Computed values

| crystal | system | method | remark | result |
|---|---|---|---|---|
| breaking of the germanium-germanium bond in GeH₂(GeH₃)-GeH₃ (a molecular model of germanium) by the NH₂O⁻ ion in water | 3 further explicit waters, etchant at 1 mol/L, direct path with no adduct | r2SCAN-D4/SMD//B3LYP-D4 | this method missed its lab check; no saddle was found, so a constrained structure stands in for it | G(TS1) − G(separated reactants) for Ge-O formation and Ge-Ge cleavage at 25 °C 87.5 kJ/mol |
| Si-O bond breaking by H₂SO₄(aq) in SiO₂ modeled as a SiF₃-OSi(OH)₃ cluster | 3 further explicit waters, etchant at 1 mol/L, its parts already together, associative path | ωB97M-V/C-PCM//B3LYP-D4 | this method missed its lab check; no saddle was found, so a constrained structure stands in for it | ΔG‡(TS1) vs. separated reactants (Si–O formation, 25 °C) 39.6 kJ/mol |
| the aqueous cleavage of the Ge-H bond of GeH(SiH3)F-H (a cluster model of SiGe) by HF2⁻ | 3 further explicit waters, etchant at 1 mol/L, associative path | PBE0-D3(BJ)/SMD//B3LYP-D4 | this method missed its lab check; no saddle was found, so a constrained structure stands in for it | ΔG‡(TS1) vs. separated reactants (Ge–F formation, 25 °C) 30.1 kJ/mol |
| cleavage of the Ge-H bond in GeH(GeH₃)₂-H (Ge cluster model) by aqueous OH⁻ | 6 further explicit waters, etchant at 1 mol/L, direct path with no adduct | LC-ωPBE-D3(BJ)/SMD//B3LYP-D4 | this method missed its lab check; no saddle was found, so a constrained structure stands in for it | G_rel of the first TS (Ge-O forming, Ge-H breaking) at 25 °C, referenced to the free reactants 121.3 kJ/mol |